Calculated properties

* P2Se3 [R-3m]: PBE+D3 lowest optical phonon at the zone centre (negative if imaginary) 42.02 cm⁻¹
* Ba3ZrPbSnO9 [Amm2]: PBEsol (remark: doubtful: it includes the strain energy of another functional's geometry) formation energy -2.51 eV/atom
* rhombohedral RbLiFBr [R3m]: RPBE formation energy -1.99 eV/atom
* hexagonal LaAl2B [P6222], -1% axial strain in the [11-20] direction: PBEsol density of states within about 0.4 eV of the Fermi level 0.480 states/eV per atom